Calculated properties

At the r2SCAN+rVV10 level, the band of the bend of CH bonded to two C and Ir (mixed with the C-C stretch of CH2 bonded to two C; the 5th highest in wavenumber of 8 such; 2 modes per cell) at the reacting site after the step O-H* + Ir(EtCp)(cod) → O-Ir(cod)* + EtCpH (cod = 1,5-cyclooctadiene) on (101) surface of α-cristobalite SiO<sub>2</sub> with 4.9 Q³ silanols/nm² (1.6 nm² surface cell) (remark: such values missed their lab check in r2SCAN+rVV10; the product may have lower forms) shows a lower end of the band's harmonic frequency range of 985 cm-1 and an ω<sub>harm</sub> (highest mode of the band) of 991 cm-1.
At the r2SCAN+rVV10 level, the band of the antisymmetric C-H stretch of CH3 bonded to Si (6 modes per cell) at the reacting site after the step N-H* + SiMe3(NMe2) → N-SiMe3* + HNMe2 on a-Si<sub>3</sub>N<sub>4</sub> with NH<sub>2</sub> and NH surface densities of 4.3 and 4.3 nm⁻² (1.2 nm² surface cell) (remark: such values missed their lab check in r2SCAN+rVV10; one small patch, and a learned potential made the glass; the product may have lower forms) shows a lower end of the band's harmonic frequency range of 3071 cm-1, an ω<sub>harm</sub> (highest mode of the band) of 3102 cm-1, a harmonic vibrational frequency for an electric field normal to the surface of 3082 cm-1 and a harmonic wavenumber ν̃ probed by an in-plane electric field of 3090 cm-1.
At the r2SCAN+rVV10 level, the band of the antisymmetric Al-N stretch of NH bonded to three Al (9 modes per cell) on AlN(10-10) surface with each top-layer Al capped by one NH<sub>2</sub> and each top-layer N by one H (0.9 nm² surface cell) shows a lower end of the band's harmonic frequency range of 649 cm-1 and an ω<sub>harm</sub> (highest mode of the band) of 684 cm-1.
At the r2SCAN+rVV10 level, the band of the bend of CH bonded to two C and Ru (the 3rd highest in wavenumber of 7 such; 2 modes per cell) at the reacting site after the step RuCp2 → Ru(C5H5)* + C5H5* on clean Ru(0001) surface (1.0 nm² surface cell) (remark: such values missed their lab check in r2SCAN+rVV10; the product may have lower forms) shows a lower end of the band's harmonic frequency range of 1240 cm-1 and an ω<sub>harm</sub> (highest mode of the band) of 1274 cm-1.
At the r2SCAN+rVV10 level, the band of the symmetric stretch of H bonded to Hf and Si (mixed with the antisymmetric stretch of H bonded to Hf and Si; 2 modes per cell) at the reacting site after the step O-H* + SiH3(NSi2H6) → O-SiH3* + disilazane on hydroxylated m-HfO<sub>2</sub>(-111) with 2.3 terminal and 2.3 bridging OH groups per nm² (1.3 nm² surface cell) (remark: such values missed their lab check in r2SCAN+rVV10; the product may have lower forms) shows a lower end of the band's harmonic frequency range of 1324 cm-1 and an ω<sub>harm</sub> (highest mode of the band) of 1352 cm-1.
According to r2SCAN+rVV10, the band of the antisymmetric Si-H stretch of SiH3 bonded to Ge (2 modes per cell) at the reacting site after the step SiH4(g) → SiH3* + H* (at the two atoms of one dimer (bare Ge and bare Ge)) on Ge(001)-2×1 with all other surface sites capped by Cl (2.6 nm² surface cell) (remark: the product may have lower forms) has a lower end of the band's harmonic frequency range of 2252 cm-1 and an ω<sub>harm</sub> (highest mode of the band) of 2263 cm-1.
According to r2SCAN+rVV10, the band of the rock of CH3 bonded to Si (the highest in wavenumber of 3 such; 3 modes per cell) at the reacting site after the step O-H* + SiMe3(NMe2) → O-SiMe3* + HNMe2 on OH-modified Si(111) with one Si–OH bond at every surface Si atom (1.2 nm² surface cell) (remark: an idealized termination; the product may have lower forms) has a lower end of the band's harmonic frequency range of 848 cm-1, an ω<sub>harm</sub> (highest mode of the band) of 869 cm-1, a harmonic vibrational frequency for an electric field normal to the surface of 867 cm-1 and a harmonic wavenumber ν̃ probed by an in-plane electric field of 856 cm-1.